Computed values

r2SCAN gives cubic spinel zinc germanate a mean vibrational wavenumber of the Zn sublattice of 181 cm^-1, a mean vibrational wavenumber of the Ge sublattice of 291 cm^-1 and a mean vibrational wavenumber of the O sublattice of 456 cm^-1.
r2SCAN gives Ca3Ga2P4 (space group Pnnm) a mean vibrational wavenumber of the Ca sublattice of 177 cm^-1, a mean vibrational wavenumber of the Ga sublattice of 162 cm^-1 and a mean vibrational wavenumber of the P sublattice of 254 cm^-1.
r2SCAN+rVV10 predicts that SrY2Se4 (space group Cmcm) has a mean vibrational wavenumber of the Sr sublattice of 105 cm^-1, a mean vibrational wavenumber of the Y sublattice of 143 cm^-1 and a mean vibrational wavenumber of the Se sublattice of 133 cm^-1.
r2SCAN predicts that Ba5LaO6 (space group C2/m) has a mean vibrational wavenumber of the Ba sublattice of 97 cm^-1, a mean vibrational wavenumber of the La sublattice of 126 cm^-1 and a mean vibrational wavenumber of the O sublattice of 245 cm^-1.
r2SCAN gives LaAu2(SO4)4 (space group C2/m) a mean vibrational wavenumber of the La sublattice of 123 cm^-1, a mean vibrational wavenumber of the Au sublattice of 127 cm^-1, a mean vibrational wavenumber of the S sublattice of 672 cm^-1 and a mean vibrational wavenumber of the O sublattice of 513 cm^-1.
r2SCAN+rVV10 gives CuZn2AlTe4 (space group I-42m) a mean vibrational wavenumber of the Cu sublattice of 125 cm^-1, a mean vibrational wavenumber of the Zn sublattice of 140 cm^-1, a mean vibrational wavenumber of the Al sublattice of 284 cm^-1 and a mean vibrational wavenumber of the Te sublattice of 117 cm^-1.
r2SCAN+rVV10 predicts that YTeF (space group P4/nmm) has a mean vibrational wavenumber of the Y sublattice of 139 cm^-1, a mean vibrational wavenumber of the Te sublattice of 117 cm^-1 and a mean vibrational wavenumber of the F sublattice of 231 cm^-1.
r2SCAN+U gives Y3MnO6 (space group Cmc2_1) a mean vibrational wavenumber of the Y sublattice of 192 cm^-1, a mean vibrational wavenumber of the Mn sublattice of 251 cm^-1 and a mean vibrational wavenumber of the O sublattice of 403 cm^-1.
r2SCAN+rVV10 predicts that HgIn4As4Se (space group R3m) has a mean vibrational wavenumber of the Hg sublattice of 58 cm^-1, a mean vibrational wavenumber of the In sublattice of 122 cm^-1, a mean vibrational wavenumber of the As sublattice of 172 cm^-1 and a mean vibrational wavenumber of the Se sublattice of 141 cm^-1.
r2SCAN+U predicts that MgMnTeO6 (space group P312) has a mean vibrational wavenumber of the Mg sublattice of 258 cm^-1, a mean vibrational wavenumber of the Mn sublattice of 358 cm^-1, a mean vibrational wavenumber of the Te sublattice of 256 cm^-1 and a mean vibrational wavenumber of the O sublattice of 493 cm^-1.
r2SCAN predicts that defect chalcopyrite zinc thiogallate has a mean vibrational wavenumber of the Zn sublattice of 147 cm^-1, a mean vibrational wavenumber of the Ga sublattice of 185 cm^-1 and a mean vibrational wavenumber of the S sublattice of 270 cm^-1.
r2SCAN predicts that lithium platinate (space group C2/m) has a mean vibrational wavenumber of the Li sublattice of 313 cm^-1, a mean vibrational wavenumber of the Pt sublattice of 201 cm^-1 and a mean vibrational wavenumber of the O sublattice of 456 cm^-1.
r2SCAN+U predicts that BiFeO4 (space group I4_1md) has a centroid of the phonon DOS of 338 cm^-1, a Debye temp. (from avg. phonon frequency) of 649 K, a maximum phonon gap width Δω_max of 37 cm^-1, a vibrational energy at 0 K of 62.9 meV/atom and a cV(298 K) of 0.356 J g⁻¹ K⁻¹.
r2SCAN gives AgMnSnS4 (space group Imma) a mean vibrational wavenumber of the Ag sublattice of 83 cm^-1, a mean vibrational wavenumber of the Mn sublattice of 178 cm^-1, a mean vibrational wavenumber of the Sn sublattice of 132 cm^-1 and a mean vibrational wavenumber of the S sublattice of 244 cm^-1.
r2SCAN gives Pr2SiO4(CN2) (space group P-1) a mean vibrational wavenumber of the Pr sublattice of 138 cm^-1, a mean vibrational wavenumber of the Si sublattice of 594 cm^-1, a mean vibrational wavenumber of the C sublattice of 862 cm^-1, a mean vibrational wavenumber of the O sublattice of 468 cm^-1 and a mean vibrational wavenumber of the N sublattice of 563 cm^-1.
r2SCAN+rVV10 gives NiPS4 (space group P-1) a mean vibrational wavenumber of the Ni sublattice of 216 cm^-1, a mean vibrational wavenumber of the P sublattice of 397 cm^-1 and a mean vibrational wavenumber of the S sublattice of 246 cm^-1.
r2SCAN+U predicts that CaFeP2O7 (space group P-1) has a mean vibrational wavenumber of the Ca sublattice of 193 cm^-1, a mean vibrational wavenumber of the Fe sublattice of 188 cm^-1, a mean vibrational wavenumber of the P sublattice of 645 cm^-1 and a mean vibrational wavenumber of the O sublattice of 518 cm^-1.
r2SCAN predicts that barium zirconate (space group R-3c) has a mean vibrational wavenumber of the Ba sublattice of 96 cm^-1, a mean vibrational wavenumber of the Zr sublattice of 231 cm^-1 and a mean vibrational wavenumber of the O sublattice of 356 cm^-1.
r2SCAN gives CaIrF6 (space group R-3) a mean vibrational wavenumber of the Ca sublattice of 217 cm^-1, a mean vibrational wavenumber of the Ir sublattice of 188 cm^-1 and a mean vibrational wavenumber of the F sublattice of 287 cm^-1.
r2SCAN predicts that CuGeF6 (space group P-1) has a mean vibrational wavenumber of the Cu sublattice of 209 cm^-1, a mean vibrational wavenumber of the Ge sublattice of 309 cm^-1 and a mean vibrational wavenumber of the F sublattice of 334 cm^-1.
r2SCAN gives Sr2CaRhO6 (space group P21/c) a mean vibrational wavenumber of the Sr sublattice of 122 cm^-1, a mean vibrational wavenumber of the Ca sublattice of 257 cm^-1, a mean vibrational wavenumber of the Rh sublattice of 267 cm^-1 and a mean vibrational wavenumber of the O sublattice of 382 cm^-1.
r2SCAN+rVV10 predicts that Ba2Ag2NpS5 (space group C2/m) has a mean vibrational wavenumber of the Ag sublattice of 84 cm^-1, a mean vibrational wavenumber of the Ba sublattice of 88 cm^-1, a mean vibrational wavenumber of the Np sublattice of 99 cm^-1 and a mean vibrational wavenumber of the S sublattice of 220 cm^-1.
r2SCAN+U gives LiFeP2O7 (space group P21) a mean vibrational wavenumber of the Li sublattice of 366 cm^-1, a mean vibrational wavenumber of the Fe sublattice of 251 cm^-1, a mean vibrational wavenumber of the P sublattice of 643 cm^-1 and a mean vibrational wavenumber of the O sublattice of 524 cm^-1.
r2SCAN+U predicts that MnHfO3 (space group R-3) has a mean vibrational wavenumber of the Mn sublattice of 180 cm^-1, a mean vibrational wavenumber of the Hf sublattice of 162 cm^-1 and a mean vibrational wavenumber of the O sublattice of 427 cm^-1.